- α-cristobalite SiO$_{2}$(101) with single silanols (one OH per surface Si) at 4.9 per nm², reaction O-H* + HfI4 → O-HfI3* + HI (first ligand exchange), 1.63 nm² cell: HSE06-D3(BJ)//r2SCAN+rVV10 (remark: r2SCAN+rVV10 missed its lab check on barriers; a lower path may exist) activation barrier relative to the adsorbed state 0.49 eV, E$_{TS}$ relative to separated reactants -0.82 eV, reverse barrier height with respect to an intermediate 0.37 eV, overall activation energy, largest rise from any state to a later one, with desorption included 0.80 eV